LDA predicts that the (11-20) surface of Zn2AsBr in R3m, rhombohedral (4.0 Å film) has an ionization potential of 5.9 eV.
LDA gives a nanosheet of TiCdCl6 in C2, monoclinic (2 layers) an ionization potential of 7.9 eV.